{"formula": "V3Se4", "sg": "C2/m, no. 12", "xc": "DFT-PBEsol", "density of states within about 0.2 eV of the Fermi energy [states/eV per atom]": 0.541, "spin polarisation in the vicinity of the Fermi level [%]": 11.23, "highest spin magnetic moment among all atomic sites [μB]": 1.600}
{"formula": "MnZnH4", "sg": "Cmmm, no. 65", "xc": "DFT-PBE", "density of states within about 0.2 eV of the Fermi energy [states/eV per atom]": 0.271, "spin polarisation in the vicinity of the Fermi level [%]": -26.93, "highest spin magnetic moment among all atomic sites [μB]": 2.790}
{"formula": "In2CrF4", "sg": "I4/mmm, no. 139", "xc": "DFT-r2SCAN", "density of states within about 0.2 eV of the Fermi energy [states/eV per atom]": 0.332, "spin polarisation in the vicinity of the Fermi level [%]": 37.76}
{"formula": "TaNbCN", "sg": "Pm", "case": "+3% uniaxial strain along [100]", "xc": "LAK", "density of states within about 0.2 eV of the Fermi energy [states/eV per atom]": 0.471}
{"formula": "CaCdO2", "sg": "P4/mmm", "xc": "DFT-PBEsol", "density of states within about 0.2 eV of the Fermi energy [states/eV per atom]": 0.098}
{"formula": "PtNiGeSi", "sg": "P2_1/m, no. 11", "xc": "DFT-PBEsol", "density of states within about 0.2 eV of the Fermi energy [states/eV per atom]": 0.355}
{"formula": "rock salt zirconium(III) nitride", "case": "+2% (001) biaxial strain, out-of-plane dimension fixed", "xc": "DFT (LDA)", "density of states within about 0.2 eV of the Fermi energy [states/eV per atom]": 0.333, "average electron speed at the Fermi level [10⁵ m/s]": 10.13, "strain energy Es [meV atom⁻¹]": 19.47, "avg. in-plane stress (+ = tension) [GPa]": 12.61}
{"formula": "VSnS4", "sg": "P2/m", "case": "-1.6% uniaxial strain along [001]", "xc": "DFT-r2SCAN", "density of states within about 0.2 eV of the Fermi energy [states/eV per atom]": 0.444, "spin polarisation in the vicinity of the Fermi level [%]": 77.93, "highest spin magnetic moment among all atomic sites [μB]": 1.207}